Within r²SCAN, the aluminum–carbon complex (Al_Si–C_i) in 4H-silicon carbide (space group P63mc, no. 186) (most favourable atomic arrangement for each defect charge) (remark: not checked against measurements) is found to have a lowest principal value of the elastic dipole tensor for q = +1, E_F = E_VBM (positive = expansive) of 14.5 eV, an intermediate principal double-force moment of the defect (elastic dipole, positive = expansive), charge +1, Fermi level at the top of the valence band of 18.2 eV and a maximum eigenvalue of the elastic dipole tensor P_ij for q = +1 and E_F = E_VBM (positive = expansive) of 27.2 eV. the decomposition step of surface-bound cyclic CH2CH2CH2CHCH to cyclic CH2CH2CHCHCH plus adsorbed H on Rh(100) was studied in rev-vdW-DF2 (remark: this method missed its lab check), where its activation energy from the adsorbed reactant equals 0.27 eV and its transition-state energy relative to the gas-phase reactant equals -1.32 eV. Zn-Ge co-doped wurtzite GaN with 25% Zn and 25% Ge on the cation sites (single-domain, fully relaxed Ga24Zn12Ge12N48 supercell, one special quasi-random structure) was studied in r2SCAN+rVV10 (remark: not checked against measurements), where its elastic tensor component C11 equals 333 GPa, its elastic tensor component C12 equals 129 GPa, its elastic tensor component C13 equals 97 GPa, its elastic tensor component C33 equals 377 GPa and its elastic tensor component C44 equals 88 GPa. Within r2SCAN ΔSCF on r2SCAN+rVV10 geometries, a surface W atom (bonded to 2 O, H and 10 W; 1.2 Å below the adsorbate-free surface's top heavy atom) beside the adsorbed product of the step H2O → OH* + H* (H2O dissociates at a bond to H) on W(110) surface with a 1/2 ML (2×1) oxygen overlayer in threefold sites (at a coverage of 0.88/nm²) (remark: its lab check passed, but had no case like this; the product may have lower forms) is found to have a W 4f7/2 BE (vs. E_F, one-point calibration to experiment) of 31.77 eV, a tungsten 4f7/2 core-electron binding energy shift (ΔCEBE) from the same level in the substrate of 0.38 eV, an initial-state W 4f7/2 chemical shift referenced to the substrate signal of 0.50 eV and a final-state contribution to the W 4f7/2 core-level shift relative to the substrate peak of -0.12 eV. Randomly placed Sb atoms on Si sites in orthorhombic NiSi (nickel monosilicide) (space group Pnma, no. 62) (mean over directions with stationary atoms, defect-to-lattice-site ratio 12.0:100, or 24% of the silicon positions) was studied in LDA + Kubo-Greenwood on PBEsol geometries (remark: a cell changed shape, which a film might not allow), where its ρ_res equals 50.3 μΩ-cm and its ratio of residual resistivity ρ_0 to defect content equals 4.2 μΩ cm per % of sites. Within r2SCAN+rVV10, a shorted capacitor of wurtzite Zn0.67Mg0.33O (0001) between Zr-ended ZrN(111) electrodes (8 cation planes thick, ordered alloy with zigzag chains of the rarer cation, rock-salt ZrN strained to fit the film, single domain, at the interface that the polarization points toward) (remark: not checked against measurements; an interface reacted) is found to have a density of atomic contacts across the interface between film-side O and electrode-side Zr of 33.0 per nm², a d_min(O_film–Zr_electrode) of 2.18 Å, an average O–Zr contact length (O in the film, Zr in the electrode) of 2.20 Å, a density of atomic contacts across the interface between film-side Zn and electrode-side Zr of 7.3 per nm², a d_min(Zn_film–Zr_electrode) of 3.55 Å and an average Zn–Zr contact length (Zn in the film, Zr in the electrode) of 3.55 Å. the reaction HCOOH* → HCO* + OH* on Ru(0001) precovered with 1.3 hfac per nm² (1.59 nm² cell, hfac: hexafluoroacetylacetonate) was studied in r2SCAN+rVV10//rev-vdW-DF2 (remark: the same calculation in rev-vdW-DF2 missed its lab check on clean surfaces' barriers; any barrier to entering the layer is left out), where its transition-state energy relative to the gas-phase reactant equals -0.93 eV. Within r²SCAN, interstitial S in WC (space group P-6m2) (most stable site, S takes a site of C and pushes that atom out, S next to 6 W and 9 C, host C displaced off the lattice sites, S taken from S2 gas) (remark: not checked against measurements) is found to have a dissolution energy neglecting zero-point vibrations of 5.35 eV and a solution energy E_sol including zero-point energy of 5.41 eV.